Task: estimate the HSE result for BaMg4GeSi2 (space group P4/mmm).
Answer: density of electronic states g(E) within roughly 0.4 eV on either side of the Fermi level 0.120 states/eV per atom

Q: What does HSE give for a Lu substitutional on Sr (Lu_Sr) in Sr2VNbO6 (space group C2/m) (substitution level 1/6)?
A: The density of electronic states g(E) within roughly 0.4 eV on either side of the Fermi level is 0.040 states/eV per atom, the spin polarisation near the Fermi level is 82.48 %, the total spin moment per cell is 7 Bohr magnetons and the largest atomic spin magnetic moment is 1.917 Bohr magnetons.

Task: estimate the optB88-vdW result for a neutral Ca vacancy in CaRh2B2 (space group Fddd) (30-atom cell).
Answer: density of electronic states g(E) within roughly 0.4 eV on either side of the Fermi level 0.224 states/eV per atom

Task: estimate the mBEEF result for a Br substitutional on O (Br_O) in pyrite-type iridium oxide (substitution level 1/16).
Answer: density of electronic states g(E) within roughly 0.4 eV on either side of the Fermi level 0.632 states/eV per atom